DFT results

When one Xe atom in a-Si:H with 10 at.% H (H12Si108 model) (solute at rest in its lowest-energy site in one amorphous cell, centred 2.34 Å from the nearest atom of the solute-free host, minimum solute–host separation r(Xe–H) = 2.60 Å) is calculated with r2SCAN+rVV10 (remark: a learned potential made the glass), the net Bader charge of the xenon atom is 0.03 e, the displacement of the most displaced atom of the amorphous host is 0.30 angstrom and the glass deformation energy E_def is 0.23 eV.